Cu<sub>2</sub>CdGeS<sub>4</sub> (copper cadmium germanium sulfide) [I-42m], neutral Cu monovacancy (V<sub>Cu</sub>) | r2SCAN with the RPA's correction | copper vacancy energy E<sub>vac</sub> with the random-phase approximation (RPA) correction: 0.88 eV
Sm<sub>10</sub>Te<sub>19</sub> [P4<sub>2</sub>/n], (0 0 1) face | the study of adsorption in HSE06 (starting from r2SCAN+rVV10's structures) | oxygen adsorption energy calculated with the HSE06 hybrid functional: 0.61 eV | sulfur adsorption energy calculated with the HSE06 hybrid functional: -0.27 eV | HSE06 adsorption energy of O relative to that of S: 0.88 eV
SnGeTe<sub>2</sub> [Pm] | r2SCAN | heat of formation: -0.13 eV/atom
Cu<sub>2</sub>GaBSe<sub>4</sub> [I-4] | derived from HSE06, and from the study of doping limits (r2SCAN+rVV10, against HSE06's band edges) | width of the Fermi-level window between the doping limits: 1.15 eV